Simulation summary

Within ωB97X-D3(BJ), gaseous AlH2(iBu)⁻ (doublet, anion of: dihydrido(isobutyl)aluminium) is found to have a zero-point energy of 3.610 eV. Within r²SCAN, V_O near the SiO$_{2}$/4H-SiC(1$\bar{1}$00) interface (a-SiO$_{2}$ side, 2.6 Å from interface 2, site with 2 Si nearest neighbors) (remark: one site in one model; the same calculation in HSE06 missed its lab check) is found to have an effective correlation energy U (charge +1) of -0.48 eV.